formula & space group & method & result & experiment \\
\hline
perovskite CuSeO$_{3}$ & Pnma & r2SCAN+rVV10 & density 5.53 g/cm³; energy above competing phases -10 meV/atom; cohesive energy 3.90 eV/atom & - \\
cubic GeTe & P-43m & r2SCAN+D4 & density 6.34 g/cm³ & GeTe (rhombohedral, low-temperature, R3m): density = 6.29 g/cm³ (x-ray density) \\
KY2CuTe4 & Cmcm & r²SCAN & density 5.22 g/cm³; energy above competing phases 7 meV/atom; cohesive energy 4.13 eV/atom & - \\
monoclinic In(OH)$_{3}$ & Cc & r2SCAN+rVV10 & density 4.60 g/cm³; energy above competing phases 20 meV/atom; cohesive energy 3.99 eV/atom & In(OH)3 (dzhalindite, Im-3): density = 4.34 g/cm³ (X-ray density) \\
Ti5Be2B4 & Imm2 & r²SCAN & density 4.16 g/cm³; energy above competing phases 45 meV/atom; cohesive energy 5.74 eV/atom; states at Fermi level 0.34 per eV per atom & - \\
NiAlSi & F-43m & r²SCAN & density 4.59 g/cm³; cohesive energy 4.83 eV/atom; states at Fermi level 0.33 per eV per atom & - \\
LiCuMn2O6 & R3 & r²SCAN & density 5.04 g/cm³; energy above competing phases 16 meV/atom; cohesive energy 4.63 eV/atom & - \\
tetragonal EuTa$_{2}$Os$_{4}$Si$_{2}$ (europium tantalum osmium silicide) & I4/mmm & r²SCAN & density 14.42 g/cm³; cohesive energy 7.14 eV/atom; states at Fermi level 0.40 per eV per atom & - \\
hexagonal Ta$_{3}$C$_{2}$ (tantalum carbide) & P6$_{3}$/mmc & r²SCAN & density 14.80 g/cm³; energy above competing phases 26 meV/atom; cohesive energy 8.50 eV/atom; states at Fermi level 0.23 per eV per atom & - \\
inverse spinel CuFe$_{2}$O$_{4}$ & Imma & r2SCAN+rVV10 & density 5.35 g/cm³; cohesive energy 4.94 eV/atom & CuFe2O4 (phase not stated): density = 5.35 g/cm³ (X-ray density) \\
orthorhombic LaTiTaO$_{6}$ (lanthanum titanium tantalum oxide) & Pna2$_{1}$ & r²SCAN & density 6.80 g/cm³; energy above competing phases -20 meV/atom; cohesive energy 7.21 eV/atom & - \\
trigonal Pb$_{3}$Zn$_{3}$V$_{2}$TeO$_{14}$ & P321 & r2SCAN+rVV10 & density 6.42 g/cm³; energy above competing phases -8 meV/atom; cohesive energy 4.76 eV/atom & density = 6.343 g/cm³ (trigonal, X-ray density, X-ray diffraction) \\
Ca4MgO5 & R-3m & r2SCAN+U & density 3.42 g/cm³ & - \\
trigonal KNi$_{2}$Te$_{3}$ (potassium nickel telluride) & P-3m1 & PBE & density 5.08 g/cm³; energy above competing phases 29 meV/atom; cohesive energy 3.32 eV/atom & - \\
hexagonal YPtAs (yttrium platinum arsenide) & P6$_{3}$mc & PBEsol & density 10.09 g/cm³; states at Fermi level 0.24 per eV per atom & - \\
LiBiCuO4 & Imma & r²SCAN & density 6.62 g/cm³; energy above competing phases 63 meV/atom; cohesive energy 3.87 eV/atom & - \\
triclinic NaFeF$_{4}$ (sodium iron fluoride) & P-1 & r2SCAN+U & density 3.25 g/cm³; energy above competing phases 52 meV/atom & NaFeF4 (NaNbO2F2 type, P21/c): density = 3.28 g/cm³ (single crystal, measured density) \\
TmNiBi & F-43m & r²SCAN & density 11.22 g/cm³; energy above competing phases -65 meV/atom & - \\
cubic intermetallic Li$_{2}$CdSn & F-43m & r²SCAN & density 5.25 g/cm³; energy above competing phases -21 meV/atom; cohesive energy 2.23 eV/atom; states at Fermi level 0.04 per eV per atom & - \\
orthorhombic Ba$_{2}$LuInSe$_{5}$ (barium lutetium indium selenide) & Cmc2$_{1}$ & r2SCAN+rVV10 & density 6.04 g/cm³; energy above competing phases -5 meV/atom; cohesive energy 4.70 eV/atom & - \\
Sr2MnSiO6 & P21/m & r2SCAN+U & density 4.51 g/cm³; energy above competing phases 69 meV/atom & - \\
CsAgCl2 & I4/mcm & r²SCAN & density 3.81 g/cm³; energy above competing phases 26 meV/atom & - \\
orthorhombic Li$_{4}$MgP$_{2}$ (lithium magnesium phosphide) & Pmm2 & LAK & density 1.76 g/cm³ & - \\
orthorhombic intermetallic KNa$_{2}$In$_{2}$Bi$_{3}$ & Cmcm & r2SCAN+rVV10 & density 6.04 g/cm³; energy above competing phases 47 meV/atom; cohesive energy 2.34 eV/atom; states at Fermi level 0.09 per eV per atom & - \\